Calculated properties

At the r²SCAN+D3(BJ)-ATM level, an arsenic atom occupying a selenium lattice site (AsSe) (site 1 of 5) in Hf1 S1 Se1 (space group P1) (1 out of 10) (remark: doubtful: it includes the strain energy of another functional's geometry) shows a ΔE_sub of 2.39 eV.
According to PET-OMat-S (machine-learned potential), a nickel atom occupying a gallium lattice site (NiGa) in Ga₂Te₅ (digallium pentatelluride) (space group I4/m) (1 out of 8) has a ΔE_sub of 1.60 eV.
According to DFT-PBEsol, a cadmium atom occupying a silver lattice site (CdAg) (site 1 of 2) in Ag6 In1 Sb1 (space group P-6m2) (1 out of 18) (remark: doubtful) has a ΔE_sub of 0.08 eV.
At the DFT-PBEsol level, Cl substituting for O in LuAlB2O6 (space group R-3) (1 in 24) shows a ΔE_sub of 6.58 eV.
According to DFT-r2SCAN, Pd substituting for Si in B20 NiSi (space group P213) (1 in 16) has a ΔE_sub of -1.65 eV.
According to PET-OMat-S (machine-learned potential), Ti substituting for Al (site 1 of 2) in In4Al2P5As (space group Pmm2) (1 in 4) has a ΔE_sub of 0.58 eV.
According to BEEF-vdW, a lead atom occupying an indium lattice site (PbIn) in As4 In2 Mg1 Sn1 (space group I-42m) (1 out of 10) has a ΔE_sub of 1.05 eV.
According to DFT-PBEsol, a cadmium atom occupying a gallium lattice site (CdGa) (8-fold site) in Ga3 Ni1 Pt4 Y2 (space group C222) (1 out of 9) has a ΔE_sub of 0.91 eV.
At the DFT (LDA) level, Sb substituting for V in D022 VPt3 (space group I4/mmm) (1 in 8) (remark: doubtful: it includes the strain energy of another functional's geometry) shows a ΔE_sub of 1.72 eV.
At the PET-OMat-S+D3(BJ) (machine-learned potential) level, a silicon atom occupying a germanium lattice site (SiGe) (site 1 of 2) in Ge2 Nb1 O8 Y1 (space group I-4m2) (1 out of 8) shows a ΔE_sub of -3.39 eV.
According to PET-OMat-S (machine-learned potential), Bi substituting for Ru in RuN2 (space group Pnnm) (1 in 8) has a ΔE_sub of 2.83 eV.
At the DFT-r2SCAN level, a cadmium atom occupying a magnesium lattice site (CdMg) in Mg1 Y1 Zn1 (space group P31m) (1 out of 9) shows a ΔE_sub of -0.34 eV.